DFT results

Within HSE06, Fe substituting for Si in quartz (silica) (space group P3_221, no. 154) (charge 0, spin 2, about C2 symmetry, nucleus: O with 1 Si at 1.62 Å and 1 Fe at 1.74 Å, 1.74 Å from the atom with the most spin, mean of 2 alike) is found to have a Fermi contact hyperfine coupling a_iso of ¹⁷O of -17.9 MHz, an anisotropic part b of the ¹⁷O hyperfine interaction (A∥ = a_iso + 2b) of 4.82 MHz, an electric quadrupole interaction constant eQV_zz/h of O-17 of -4.84 MHz, an electric field gradient asymmetry parameter of 0.60, a net spin within the atom's Voronoi cell of 0.105 electrons and a l = 0 projected spin population in the atom's PAW sphere of 0.008 electrons. Sn on Hf's site next to a vacancy of O in monoclinic HfO2 (space group P21/c) (charge -1, spin 1/2, on the O site with 3 Hf at a mean 2.08 Å, about C1 symmetry, nucleus: O with 3 Hf at 2.09 to 2.14 Å and 1 Sn at 2.44 Å, 2.44 Å from the atom with the most spin) was studied in PBEsol on HSE06 geometries, where its Fermi contact hyperfine coupling a_iso of ¹⁷O equals -52.5 MHz, its anisotropic part b of the ¹⁷O hyperfine interaction (A∥ = a_iso + 2b) equals -5.89 MHz, its electric quadrupole interaction constant eQV_zz/h of O-17 equals 0.34 MHz and its net spin within the atom's Voronoi cell equals 0.054 electrons.